When Ti6InSi in P-6m2 is calculated with r2SCAN meta-GGA, the number of electrons in occupied 3d states per Ti atom is 2.9, the centre of gravity of the occupied Ti 3d states with respect to the Fermi energy is -1.37 eV, the number of electrons in occupied 5s states per In atom is 1.2, the centre of gravity of the occupied In 5s states with respect to the Fermi energy is -6.69 eV, the number of electrons in occupied 5p states per In atom is 2.8 and the centre of gravity of the occupied In 5p states with respect to the Fermi energy is -2.70 eV.

When K3Mo(PO4)2 in P-3m1 is calculated with r2SCAN+U, the convex hull distance ΔE_hull is 0.0 meV per atom and the mass density is 3.41 g/cm3.

We ran r2SCAN meta-GGA on TiTaRh2 in P4/mmm and found that its number of electrons in occupied 3d states per Ti atom is 2.7, its centre of gravity of the occupied Ti 3d states with respect to the Fermi energy is -3.02 eV, its number of electrons in occupied 5d states per Ta atom is 3.9, its centre of gravity of the occupied Ta 5d states with respect to the Fermi energy is -2.53 eV, its number of electrons in occupied 4d states per Rh atom is 8.2 and its centre of gravity of the occupied Rh 4d states with respect to the Fermi energy is -3.47 eV.

When Cs3KCd2Pb2 in Pm is calculated with r2SCAN meta-GGA, the average electron effective mass is 0.76 m0.

We ran r2SCAN+U on Sr3Co2NbO9 in C2 and found that its E(VB) − E(VB−1) in the spin channel of the valence-band maximum is 0.36 eV.

When RbKIrF6 in P312 is calculated with r2SCAN meta-GGA, the Weiss constant θ is -1.7 K.

When Sc8GeAs3Te4 in R-3m is calculated with r2SCAN meta-GGA, the partial DOS of Sc 3d states at EF per eV and Sc atom is 0.73, the partial DOS of Ge 4s states at EF per eV and Ge atom is 0.003, the partial DOS of Ge 4p states at EF per eV and Ge atom is 0.070, the partial DOS of As 4s states at EF per eV and As atom is 0.004, the partial DOS of As 4p states at EF per eV and As atom is 0.048 and the partial DOS of Te 5s states at EF per eV and Te atom is 0.003.

When CsKSnSe2S in C2/m is calculated with r2SCAN+rVV10, the modulus of the potassium nuclear quadrupole coupling e²Qq/h is 0.573 MHz, the highest ν_NQR(K) is 0.293 MHz, the main component Vzz of the EFG tensor at Sn is -12.8 ×10²¹ V/m², the Sn quadrupolar asymmetry parameter ηQ is 0.93, the main component Vzz of the EFG tensor at S is -12.6 ×10²¹ V/m² and the S quadrupolar asymmetry parameter ηQ is 0.47.